DFT results

Formula  Case  Method  Remark  ¹¹⁵In NMR quadrupolar coupling parameter C_Q [MHz]
amorphous In-Zn oxide (In:Zn = 5:1)  In atom (bonded to 4 O and 1 H; to 5 O without the defect; 2.05 Å from the defect) at an O vacancy holding two H (charge 0; as two H on metals; the missing O was bonded to 2 In and 1 Zn; nearest metals Zn at 1.9 Å, In at 2.2 Å, In at 2.4 Å, Zn at 3.2 Å and In at 3.4 Å)  HSE06 on r2SCAN geometries  such values missed their lab check, which had only other elements; a learned potential made the glass; the structure isn't a minimum in HSE06  -238